First-principles data

r²SCAN + T-matrix and Boltzmann transport gives an In substitutional on Si in beta-trisilicon tetranitride (charge state -3, off-site In (interstitial–vacancy-like), free-carrier scattering neglected, defect concentration 1×10²⁰ cm⁻³, directionally averaged) (remark: this method missed its lab check on dopants that give free carriers; the defect's scattering is probably a little low; this method makes the pure crystal's conductivity far too high) an added lattice thermal resistivity Δ(1/κ_L) at 300 K of 12 m K/kW.